Task: estimate the r²SCAN molecular dynamics result for the recoil ejection of HfCl2 from the surface of initially bare monoclinic HfO2(-111), then modified (O replaced by 2 Cl: 5.3 per nm²) (kick along the outward normal to the group HfCl2 as a whole with ligands that it shared with its neighbours, which has 4 Hf-O and 2 Cl-Hf bonds to the surface and whose Hf lies 5.73 Å below the highest atom, 1.31 nm² cell at 0 K, one trajectory after a recoil of 19.99 eV, the departing fragment being the kicked atoms with any ligands that hung on them, less any that have broken away) (remark: may be off, as the trajectory didn't conserve energy well).
Answer: local magnetic moment of the ejected fragment (atomic spheres) at 14.58 fs 0.00 μB, local magnetic moment of the ejected fragment (atomic spheres) at 29.61 fs 0.00 μB, local magnetic moment of the ejected fragment (atomic spheres) at 45.84 fs 0.00 μB, local magnetic moment of the ejected fragment (atomic spheres) at 63.32 fs 0.00 μB, local magnetic moment of the ejected fragment (atomic spheres) at 81.05 fs 0.00 μB and local magnetic moment of the ejected fragment (atomic spheres) at 105.89 fs 0.00 μB

Q: What does HSE06-D3(BJ) on r²SCAN+rVV10 geometries give for PtSSe(Se-Pt-S)/HfS2 on sliding AbC AcB → AbC BaC, PtSSe on top and its atoms listed from the bottom (sites lettered from the bottom, anions in capitals, strained to a common lattice) (remark: not checked against measurements)?
A: The change in the electrostatic potential offset (upper vacuum plateau minus lower) is -82.7 mV and the reversible 2D polarisation P⊥ (half the absolute change in perpendicular dipole moment per unit area) is 0.366 pC/m.

Q: What does HSE06 on r²SCAN geometries give for a Zn atom (bonded to 4 O; 2.44 Å from the defect) at interstitial H (charge +1; as a hydroxyl; nearest metals Zn at 2.4 Å, Zn at 2.4 Å, Zn at 2.6 Å, In at 2.6 Å and In at 2.9 Å) in amorphous In-Zn-O with In:Zn = 1:3 (remark: such values missed their lab check; a learned potential made the glass)?
A: The QCC C_Q for Zn-67 is 20.0 MHz.

Q: What does r²SCAN-D4/SMD//B3LYP-D4 give for the reaction of H3PO4 with Hf(OH)3–OHf(OH)3 (model compound for HfO2) that cleaves the Hf–O linkage in aqueous solution (no further explicit waters, etchant at 1 mol/L, a path on which the metal first binds the new group) (remark: this method missed its lab check; the metal has fewer neighbors than in many solids, so may react far more easily than its film; the metal may hold too few waters; ωB97M-V's barriers on metals are below measured ones; forms with a further bridge, which can be much lower, were left out)?
A: The effective activation Gibbs energy at 25 °C (maximum rise above the lowest preceding minimum, reactants and off-path minima included) is 62.8 kJ/mol and the per-bond log10 TST rate (rate in s⁻¹) for 1 M etchant at T = 25 °C is 1.8.

Q: What does r²SCAN+rVV10//rev-vdW-DF2 give for Al(N(CH3)2)(hfac) adsorbed on Al/Cu-terminated η2-CuAl(001) (axes b < c < a) (hfac: hexafluoroacetylacetonate) (remark: the same calculation in rev-vdW-DF2 missed its lab check)?
A: The formation energy relative to Al(s), CH4(g), NH3(g), H2O(g), HF(g) and H2(g) is 7.14 eV.

Q: What does HSE06 on r²SCAN geometries give for an In atom (with a share of the trapped electrons; neighbours O at 2.06, 2.19, 2.30 and 2.64 Å; nearest metal In at 2.73 Å; 1.56 Å from the defect) at an O vacancy with one H 2.2 Å away (charge -1; as H on metal; the missing O was bonded to 1 Ga and 2 Zn; the metals nearest to the vacant site are In at 1.6 Å, In at 1.8 Å, Ga at 2.5 Å, Zn at 2.6 Å and Zn at 3.2 Å) in amorphous indium gallium zinc oxide with an atomic ratio of In:Ga:Zn = 2:1:3 (remark: such values missed their lab check, which had only other elements; a learned potential made the glass; the structure isn't a minimum in HSE06; metals trap two of the electrons, and in HSE06 such forms are almost never as stable as charge +1; includes a lasting rearrangement of the glass)?
A: The ¹¹⁵In quadrupole coupling C_Q (eQV_zz/h) is 349 MHz and the quadrupolar asymmetry parameter ηQ is 0.85.

Q: What does rev-vdW-DF2 give for the sublimation Zr2(C6H15NSi)2(NMe2)4(s) → Zr2(C6H15NSi)2(NMe2)4(g) (C6H15NSi has SMILES CC[Si]([N-2])(CC)CC) (molecular crystal, space group P21/c, 2 formula units per primitive cell, hypothetical packing copied from the Ti analogue) (remark: this method missed its lab check on differences between like compounds; this functional's sublimation energies depend on the pseudopotentials)?
A: The E_sub (no ZPE or thermal corrections) is 147.1 kJ/mol, the subl. enthalpy (298 K) is 145.3 kJ/mol, the cohesive energy of the crystal relative to unrelaxed molecules is 160.0 kJ/mol and the molecular relaxation energy (gas-phase minimum minus isolated molecule at its crystal geometry) is -13.0 kJ/mol.

Task: estimate the RPBE//rev-vdW-DF2 result for the reaction Ti(N(CH3)2)2Cl2* → Ti(CH3NCH2)(N(CH3)2)Cl2* + H* on Si-terminated C54-TiSi2(111) precovered with 5.1 I per nm² (1.36 nm² cell) (remark: the reactant is unbound in this method, so this means little).
Answer: activation barrier relative to the adsorbed reactant 1.17 eV

Task: estimate the rev-vdW-DF2 result for adsorbed WO2Cl2 on tetragonal WSi2(112) (Si termination, 8.0 Cl/nm² preadsorbed) (1.24 nm² cell) (remark: the surface itself rearranges; the layer rearranges into a higher form than its reference, and a lower one may exist; an adsorbed state may be short-lived; the layer has a lower arrangement that the search missed; may include a further rebuilding of the surface).
Answer: q_ads (Bader) -2.72 e, adsorbate-induced work function change -0.07 eV and highest-frequency harmonic mode of the adsorbate 673 cm⁻¹

Task: estimate the r²SCAN molecular dynamics result for one impact of a neutral 15 eV Ar atom on unterminated amorphous InGaZnO4 (incident along the normal, aimed at a point 0.1 Å from the middle of the widest gap between the top atoms, on a line that passes 1.13 Å from O 1.8 Å below the top and 1.83 Å from Zn 2.4 Å below the top, slab at 0 K) (remark: the total energy wasn't well conserved; one trajectory, not a mean; a learned potential made the glass).
Answer: kinetic energy of the remaining atoms at the end of the simulation (342 fs) 4.45 eV, increase in potential energy at the end of the 342 fs run 6.03 eV and energy transferred to the surrounding solid, modelled by damping, over the full 342 fs trajectory 2.37 eV

Task: estimate the r2SCAN meta-GGA result for an O atom (bonded to 1 Ga and 3 Zn; 2.62 Å from the defect) at an O vacancy (charge 0; the missing O was bonded to 2 Ga and 1 Zn; nearest metals Ga at 1.3 Å, Ga at 1.5 Å, Zn at 2.6 Å, Zn at 3.1 Å and Zn at 3.1 Å) in amorphous Ga-Zn-O with Ga:Zn = 1:5 (remark: such values missed their lab check; a learned potential made the glass).
Answer: ¹⁷O QCC (C_Q) 2.87 MHz and quadrupolar asymmetry parameter ηQ 0.40

Q: What does r2SCAN meta-GGA give for RhAl (CsCl prototype), Σ3 (112)[1-10] symmetric tilt grain boundary, Sn on Rh site (substituting on the most compressed Rh site, one solute atom per 0.87 nm²) (remark: not checked against measurements)?
A: The segregation energy E_seg (zero: solute substituting in bulk RhAl, negative: bound) is -0.44 eV.

Q: What does harmonic transition-state theory on RPBE//rev-vdW-DF2 give for the reaction Rh(C2H4)2(acac)* → Rh(C2H4)(acac)* + C2H4* on Rh(111) precovered with 1.3 acac per nm² (1.57 nm² cell, acac: acetylacetonate) (remark: DFT didn't follow the whole path; may be too fast, as any rise to the separated fragments isn't counted; the reactant is unbound in this method, so this means little)?
A: The log10 of the forward rate constant in s⁻¹ at 200 °C is 7.8, the log10 of the forward rate constant in s⁻¹ at 300 °C is 8.8 and the log10 of the forward rate constant in s⁻¹ at 400 °C is 9.5.

Task: estimate the r²SCAN molecular dynamics result for a recoiling N atom in BN (F-43m) (bonded to 4 B, 184-atom cell at 0 K, kicked about 3° off [-1-1-1], 3° from pointing at a bonded neighbour, on a line that passes 0.1 Å from the B atom 1.6 Å ahead, one trajectory after a recoil of 97.2 eV).
Answer: recoil atom displacement after 2.48 fs 0.85 Å, recoil atom displacement after 3.53 fs 1.04 Å, recoil atom displacement after 5.2 fs 1.11 Å, recoil atom displacement after 7.71 fs 1.14 Å, recoil atom displacement after 11.39 fs 1.14 Å and recoil atom displacement after 17.09 fs 1.09 Å

Q: What does DFT (PBEsol) give for F diffusion along the coincidence interface of Ru(0001) with Si-terminated 3C-SiC(111) (matched at 4:3 surface cells, rotated by 30°, SiC strained by 1.4% and 1.4%) (remark: the same calculation in r2SCAN missed its lab check; an idealized interface; not relaxed in its magnetic state)?
A: The vacancy-mediated migration barrier of substitutional F on Ru sites along [2-1-10], as an F–vacancy pair is 2.36 eV and the vacancy-mediated migration barrier of substitutional F on Ru sites along [01-10], as an F–vacancy pair is 2.36 eV.

Task: estimate the r2SCAN meta-GGA result for an Al–vacancy defect pair (Al_{Si}–V_{C}) in 4H-SiC (4H polytype, charge -2, Cs symmetry, local vibrational mode: the highest of 3, mostly of atoms other than the defect's Al, in a phonon gap).
Answer: fraction of the mode's kinetic energy on a C atom 2.05 Å from the defect's Al atom (larger fraction of 2 such atoms) 0.22, fraction of the mode's kinetic energy on a nearby C atom (larger contribution of 2 such atoms) 0.14, kinetic energy fraction of the mode localized on a C neighbor at 2.10 Å from the defect Al 0.09, mode kinetic energy fraction on the smaller contributor of 2 nearby C atoms 0.06 and lesser of the fractional contributions to the mode kinetic energy from the 2 C neighbours 2.05 Å away from the Al of the defect 0.05

Task: estimate the DD-PBE0 on HSE06 geometries result for substitutional Hf (Hf_{C}) in cubic diamond (C) (charge +1, spin 1/2, about Cs symmetry, nucleus: C with 4 C at 1.51 to 1.60 Å and 1 Hf at 2.27 Å, 1.53 Å from the atom with the most spin, mean of 2 alike).
Answer: A_iso(¹³C) -7.10 MHz, dipolar part of the ¹³C hyperfine interaction, (A∥ − A_iso)/2 1.77 MHz and N↑ − N↓ in the atom's Voronoi cell 0.003 electrons

Task: estimate the DFT (PBEsol) result for Ge diffusion along the Σ7 (21-30)[0001] symmetric tilt grain boundary in hcp Ru (remark: the same calculation in r2SCAN missed its lab check).
Answer: segregation energy from the energetically most favorable site in bulk ruthenium (negative if exothermic) -1.27 eV

Q: What does HSE06 on r²SCAN+rVV10 geometries give for P42/nmc tetragonal ZrO2 containing 6.25% germanium and 6.25% cerium on the metal sites (stress-free, one quasi-random Zr28Ge2Ce2O64 cell) (remark: not checked against measurements)?
A: The computed band-gap energy (counting any defect levels) is 4.10 eV.

Q: What does LAK on r²SCAN+rVV10 geometries give for Nb-doped 2H-MoTe2 (P63/mmc, 12.5% of Mo sites substituted, 1.6×10²¹ cm⁻³) (bulk layered crystal, periodic array of neutral dopants, at the undoped r2SCAN+rVV10 lattice, no spin-orbit coupling) (remark: not checked against measurements)?
A: The total magnetic moment per dopant is 0.56 μB and the site-projected magnetic moment of Nb is 0.04 μB.

Task: estimate the PBEsol on HSE06 geometries result for a Fe–Zn defect pair (Fe_{Ga}–Zn_{Ga}) in beta-Ga2O3 (charge -1, spin 5/2, on the Ga site with 4 O at a mean 1.84 Å and the Ga site with 6 O at a mean 2.00 Å, about C1 symmetry, nucleus: O with 2 Ga at 1.84 to 1.94 Å and 1 Fe at 1.97 Å, 1.97 Å from the atom with the most spin).
Answer: isotropic part of the ¹⁷O hyperfine tensor -12.9 MHz, anisotropic part b of the ¹⁷O hyperfine interaction (A∥ = a_iso + 2b) -2.18 MHz, ¹⁷O quadrupole coupling constant 3.99 MHz and N↑ − N↓ in the atom's Voronoi cell 0.167 electrons

Task: estimate the optB88-vdW//rev-vdW-DF2 result for the loss of one O atom from adsorbed HCHO to the Mo(110) surface, leaving CH2* and O*, at a CH2CHCHCH2 precoverage of 1.8 per nm² (1.12 nm² cell) (remark: not checked against measurements; the layer has a lower arrangement that the search missed).
Answer: reaction energy relative to isolated adsorbed species, without coadsorbate interactions -1.54 eV

Task: estimate the LAK on r²SCAN geometries result for an O atom (bonded to 1 In and 2 Ga; 2.78 Å from the defect) at an O vacancy holding two H (charge +2; as one H on metal and a hydroxyl; the missing O was bonded to 2 In and 2 Ga; nearest metals Ga at 1.9 Å, In at 2.2 Å, In at 2.3 Å, Ga at 3.3 Å and Ga at 3.5 Å) in amorphous In-Ga oxide (In:Ga = 2:1) (remark: such values missed their lab check; a learned potential made the glass).
Answer: ¹⁷O QCC (C_Q) 4.96 MHz

Q: What does ωB97X-D3(BJ) give for the reactant complex of the gas-phase ligand exchange GaH2F + BH3 → GaH3 + BH2F (singlet)?
A: The Ga–F distance (bond broken in the reaction) is 1.75 Å, the Mayer bond order (MBO) of the Ga–F bond cleaved during the reaction is 0.99, the B–H distance (bond broken in the reaction) is 1.29 Å, the Mayer bond order (MBO) of the B–H bond cleaved during the reaction is 0.51, the distance between the Ga and H atoms that become bonded in the reaction is 1.77 Å and the gallium-hydrogen bond order from Mayer analysis for the bond that the reaction forms is 0.43.

Task: estimate the HSE06 on r²SCAN geometries result for a Ga atom (bonded to 4 O and 1 H; to 5 O without the defect; 1.87 Å from the defect) at an O vacancy holding one H (charge +1; as H on metal; the missing O was bonded to 1 In and 3 Ga; nearest metals Ga at 1.9 Å, Ga at 1.9 Å, Ga at 2.2 Å, In at 2.3 Å and Ga at 3.4 Å) in amorphous In-Ga-O with In:Ga = 1:2 (remark: such values missed their lab check; a learned potential made the glass).
Answer: NQCC C_Q for Ga-71 -17.7 MHz

Task: estimate the r²SCAN+rVV10 on rescaled rev-vdW-DF2 geometries result for a layer of atomically adsorbed F on the IrAl(110) face terminated by both Al and Ir (5.9 F atoms/nm²) (remark: the same calculation in rev-vdW-DF2 missed its lab check on pure metals).
Answer: ⟨E_ads⟩ per F, reference HF(g) − ½ H2(g), negative if exothermic -0.89 eV

Task: estimate the binary-encounter-Bethe (BEB) theory on G0W0 levels//ωB97X-D3(BJ) result for gaseous SiCl2(OH) (name: dichloro(hydroxo)silicon) (remark: not checked against measurements).
Answer: total cross section for ionization by electron impact at 10 eV 0.0801 Å², total cross section for ionization by electron impact at 12 eV 0.272 Å², total cross section for ionization by electron impact at 15 eV 1.47 Å², total cross section for ionization by electron impact at 20 eV 4.14 Å², total cross section for ionization by electron impact at 30 eV 7.84 Å² and total cross section for ionization by electron impact at 50 eV 10.9 Å²

Task: estimate the rev-vdW-DF2 result for solid Fe(C8H14NO)2 (C8H14NO has SMILES CC([O-])=CC(C)=NC(C)C) (molecular crystal, space group Iba2, 4 formula units per primitive cell) (remark: this method missed its lab check on differences between like compounds; melting and decomposition are ignored; this method overstates metal-organics' vapor pressures, on average over tenfold; this functional's sublimation energies depend on the pseudopotentials).
Answer: log₁₀(P_sat/Pa) at 25 °C -5.3, log₁₀(P_sat/Pa) at 125 °C 0.6, log₁₀(P_sat/Pa) at 175 °C 2.5, log₁₀(P_sat/Pa) at 225 °C 4.0 and subl. temp. (VP = 1 mmHg) 438 K

Task: estimate the HSE06-D3(BJ)//r²SCAN+rVV10 result for the etch step (*Ge)(*Si)SiF2 + HF(g) + H2O(g) → (*Ge)SiF3 + *SiH + H2O(g) (HF breaking the Si-Si back bond, with H2O as the proton's relay; once the site has reacted with 1 HF) on Si0.5Ge0.5(100)-(2×1), with one H on each dimer atom (at the Si that starts bonded to F at 1.60, F at 1.61, Si at 2.35 and Ge at 2.39 Å, whose 2.35 Å bond breaks, 1.22 nm² cell) (remark: r2SCAN+rVV10 missed its lab check on barriers; a lower path may exist; one random arrangement of the alloy).
Answer: intrinsic activation barrier (referenced to the adsorbed reactants) 1.36 eV, relative TS energy (separated reactants = 0) 0.62 eV and Ea,rev (from adsorbed products) 1.80 eV

Q: What does RPBE-D3(0) on r²SCAN+rVV10 geometries give for one Si atom on free-standing monolayer h-BN with a divacancy (remark: r2SCAN+rVV10 missed the one such barrier measured; only between two bound sites, not for getting free; leaving the opening costs more; partly strain, at r2SCAN+rVV10's lattice constant)?
A: The activation energy for passage through the sheet from the lowest-energy site is 0.66 eV.

Q: What does DD-PBE0 on HSE06 geometries give for Ca on Y's site next to Hf on Y's site in cubic Y2O3 (Ia-3) (charge -1, spin 1/2, on the Y site with 6 O at a mean 2.28 Å and the Y site with 6 O at a mean 2.28 Å, about C1 symmetry, nucleus: Y with 6 O at 2.24 to 2.39 Å, 3.8 Å from the atom with the most spin) (remark: hardly checked against measurements for such a metal; the orbital term is left out, and may be large; the isotropic part lacks core polarization)?
A: The ⁸⁹Y isotropic hyperfine coupling constant is -21.9 MHz and the Y-89 axial HFCC b (A∥ = a_iso + 2b) is -2.68 MHz.

Task: estimate the optB88-vdW on rev-vdW-DF2 geometries result for an ordered monolayer of the carboxylic acid C13H26O2 (R-COOH → RCOO* + ½ H2, R = dodecyl) on bare NiAl(110) surface (remark: this kind of calculation missed its lab check).
Answer: optimal packing density in terms of energy per molecule, comparing 3.46 and 4.33 4.33 molecules/nm²